DFT results

With HSE06 ΔSCF on HSE06+D3(BJ) geometries, we obtain for a W atom (bonded to 1 H at 1.88 Å and 5 Se at 2.49 to 2.53 Å; bonded to the added H; 3.1 Å into the monolayer WSe2 from the other interface) at a Se vacancy with added 2 H (charge -1; spin moment 1 μB; 2.0 Å into the monolayer WSe2 from the interface) in a stack of amorphous HfO2 on monolayer WSe2 (remark: atoms' shifts narrowly missed their lab check; one small model of the interface; the mean of any spin-split line) a W 4f binding energy shift with respect to the same atom without the defect of -0.62 eV.